Calculated properties

hexagonal GaZn₂Rh (P6₃/mmc) by HSE06 => mean density of states in a window of roughly ±0.4 eV centred on EF 0.386 states/eV per atom
monoclinic Co₂La₂Ge₂N (C2/m) by PBEsol => atomic volume 17.3 A^3/atom
TaSnSe4 (C2/m), sheet, 1 layer by vdW-DF-C09 (remark: doubtful: it includes the strain energy of another functional's geometry) => enthalpy of formation -0.45 eV atom⁻¹
tetragonal IrMnTi₄(110) (P4/mmm), 8.5 Å thin film by r2SCAN (remark: doubtful) => work function 4.32 eV